DFT-r2SCAN run on vacancy-compensated Zn-doped wurtzite Al0.75Sc0.25N (Zn on 18.8% of cation sites, vacancies on 6.25% of N sites), stress-free, one quasi-random Al27Sc12Zn9N45 cell (remark: the same calculation in r2SCAN+rVV10 missed its lab check) finished: k_t² = 16.3 %
RPBE run on diffusion of the Al vacancy along the coincidence interface of RuAl(110) with Si-terminated 3C-SiC(111), matched at 13:20 surface cells, rotated by 16.1°, SiC strained by 0.8% and -1.3% (remark: the same calculation in r2SCAN missed its lab check; an idealized interface; not relaxed in its magnetic state) finished: lowest-direction migration energy relative to bulk = 0.01 eV, migration barrier in the easiest direction minus the bulk's, plus the segregation energy = -1.35 eV
r2SCAN + T-matrix and Boltzmann transport run on zinc-blende AlP (space group F-43m), point defect Ta_Al, neutral, 2 unpaired electrons, 1e20 defects/cm³ (remark: this method missed its lab check; leaves out scattering by the defect's spin or reorientation) finished: mean phonon-defect scattering rate at 1 THz (mass perturbation only) = 1.6 ns⁻¹, mean phonon-defect scattering rate at 1.5 THz (mass perturbation only) = 17 ns⁻¹, mean phonon-defect scattering rate at 2 THz (mass perturbation only) = 240 ns⁻¹, mean phonon-defect scattering rate at 3 THz (mass perturbation only) = 120 ns⁻¹, mean phonon-defect scattering rate at 4 THz (mass perturbation only) = 68 ns⁻¹, mean phonon-defect scattering rate at 6 THz (mass perturbation only) = 67 ns⁻¹
ωB97M-V//r2SCAN+rVV10 run on HfF4(100), reaction Hf(CH3)3* + F* → Hf vacancy + HfF(CH3)3(g) at a top Hf atom (originally bonded to 6 F), 1.52 nm² cell (remark: not checked against measurements) finished: ΔE_des of the etch product = 2.85 eV
r2SCAN+rVV10//rev-vdW-DF2 run on PF3 overlayer on Ir(111), 1.03 nm² cell finished: E_ads per adsorbate at 1.0 nm⁻² (average, negative = bound) = -2.50 eV, E_ads per adsorbate at 1.9 nm⁻² (average, negative = bound) = -2.50 eV, E_ads per adsorbate at 2.9 nm⁻² (average, negative = bound) = -2.51 eV, E_ads per adsorbate at 3.9 nm⁻² (average, negative = bound) = -2.52 eV, E_ads per adsorbate at 4.8 nm⁻² (average, negative = bound) = -2.33 eV, E_ads per adsorbate at 5.8 nm⁻² (average, negative = bound) = -2.16 eV
PBE0-D3(BJ)/SMD//B3LYP-D4 run on aqueous-phase reaction between NH2OH and Si(OH)(NH2)2(NHSiH3) forming Si(OH)(NH2)2(ONH2) and SiH3(NH2), undissociated molecules at 1 mol/L in pure water, no explicit solvent (remark: checked against only a few measurements) finished: reaction free energy at 25 °C = -22.4 kJ mol⁻¹
DFT-r2SCAN run on alpha-Ti (space group P6_3/mmc), point defect Ru_Ti (remark: the same calculation in PBEsol missed its lab check) finished: relaxation volume = -4.7 Å3, dE_f/dε for biaxial strain in the (001) plane, tension positive = 21 meV/%, strain sensitivity of the defect formation energy under [100] uniaxial tensile stress, signed minimum over orientations = -65 meV/%, strain derivative of the defect formation energy for uniaxial stress along [100] (tensile strain positive), maximum over defect orientations = 42 meV/%
DFT-r2SCAN run on HfO2:Ce (Pca2₁, Ce on 9.38% of cation sites), stress-free, one quasi-random Hf29Ce3O64 cell, uniform polarization reversal with the polar and spacer layers swapping roles (remark: not checked against measurements; another path to the same state is lower) finished: ferroelectric switching barrier = 52.8 meV per formula unit
DFT-r2SCAN run on ordered Hf0.5Zr0.5O2 (space group Pc), N_O-C_O associate, an ordered alloy, in its lowest form at each charge (remark: not checked against measurements) finished: lowest diagonal component of the elastic dipole tensor in its principal axes, for charge state +3 and a Fermi level at the valence band edge (positive if it swells the crystal) = 1.5 eV, middle principal elastic dipole moment at charge +3, Fermi level at VBM (sign convention: positive expands the crystal) = 13.2 eV, P_1 in the +3 charge state for E_F = E_v (elastic dipole principal values ordered P_1 ≥ P_2 ≥ P_3, positive for dilatation of the crystal) = 15.5 eV
ωB97M-V/SMD//B3LYP-D4 with 12 explicit outer waters run on aqueous species Mn(NH3)3(H2O)3³⁺, octahedral, quintet finished: summed IAO partial charge of the outer waters = 0.57 e
transition-state theory on HSE06-D3(BJ)//r2SCAN+rVV10 run on β-Si3N4(0001) surface with 6.0 NH2 and 6.0 NH groups per nm², etch step (*N)2SiF2 + H2O(g) → (*N)SiF2(OH) + *NH (H2O breaking the Si-N back bond; once the site has reacted with 1 HF; the site also has a dative bond to *NH2), 1.50 nm² cell (remark: r2SCAN+rVV10 missed its lab check on barriers; a higher saddle may lie on the way) finished: lg(r/s⁻¹) per free surface site at 25 °C, starting from the gas at a pressure of 1 Torr = -7.7, lg(r/s⁻¹) per free surface site at 250 °C, starting from the gas at a pressure of 1 Torr = -3.8, lg(r/s⁻¹) per free surface site at 600 °C, starting from the gas at a pressure of 1 Torr = -1.7, log10 of the surface reaction rate constant in s⁻¹ at 25 °C, from the adsorbed state = -5.4, log10 of the surface reaction rate constant in s⁻¹ at 250 °C, from the adsorbed state = 1.9, log10 of the surface reaction rate constant in s⁻¹ at 600 °C, from the adsorbed state = 5.8
HSE06 + a hydrogenic model with r2SCAN's band mass run on anatase TiO2 (space group I4_1/amd), point defect B_i (remark: a lower state may be missing; the host's gap is unsure; this method missed its lab check) finished: (+3/+2) charge transition level above the VBM = 3.64 eV, (+3/+2) charge transition level below the CBM = 0.04 eV, (+2/+1) charge transition level above the VBM = 3.66 eV, (+2/+1) charge transition level below the CBM = 0.02 eV, (+1/0) charge transition level above the VBM = 3.68 eV, (+1/0) charge transition level below the CBM = 0.00 eV
ωB97M-V//r2SCAN+rVV10 run on methylated amorphous SiO2 (a model of SiOCH), with 2.8 Si-CH3 and 1.4 OH per nm², carrying the product of O-H* + Ru(cymene)(chd) → O-Ru(cymene)(chd·H)*, reaction Ru(cymene)(chd·H)* + H2 → RuH(cymene)* + chd·H2, 1.45 nm² cell (remark: not checked against measurements; one patch of a glass that a learned potential made; the slab may have a lower form) finished: reaction energy from the separated reactants to the adsorbed products = -0.09 eV, energy of the separated products relative to the separated reactants = 0.43 eV, ΔE_des (gaseous product) = 0.52 eV
transition-state theory on HSE06-D3(BJ)//r2SCAN+rVV10 run on amorphous Ta2O5 with 4.7 OH per nm², reaction [C2H3O2]* + MoCl5 → Cl* + [C2H3O2]MoCl4* at a full inhibitor layer of acetic acid (bound by AcOH + OH* → C2H3O2* + H2O; 3.9 per nm²), less one molecule per cell,, 1.27 nm² cell, gas at 10 Pa (remark: not checked against measurements; a higher saddle may lie on the way; an unconfirmed saddle; one patch of a glass that a learned potential made; other bonds change too; the slab has a lower form; with estimated vibrations) finished: log10(k/s⁻¹) from the adsorbed state at 400 °C = 9.2
r2SCAN+rVV10//rev-vdW-DF2 run on adlayer of vtms on Al-terminated θ-CuAl2(001), 1.46 nm² cell, vtms: vinyltrimethylsilane, SiC5H12 (remark: not checked against measurements; the surface itself rearranges; a forced packing, past saturation) finished: E_ads per adsorbate at 3.4 nm⁻² (average, negative = bound) = -1.19 eV, E_ads per adsorbate at 4.1 nm⁻² (average, negative = bound) = -0.64 eV, E_ads per adsorbate at 5.5 nm⁻² (average, negative = bound) = 1.77 eV
HSE06 ΔSCF on r2SCAN+rVV10 geometries run on amorphous HfO2 surface with F at an areal density of 6.7 atoms/nm², C atom (in C2H3O2; bonded to 2 O and C) of reacted acetic acid (split into C2H3O2 (on Hf) and H (on O)), coverage 0.84 per nm² (remark: not checked against measurements; one small patch, and a learned potential made the glass; the surface is metastable, as it has a lower form; other products may be lower; less sure, as electrons probably drifted into a level that the hole pulls down) finished: C 1s binding energy minus that of C bonded to 2 O and C in gaseous AcOH = -0.44 eV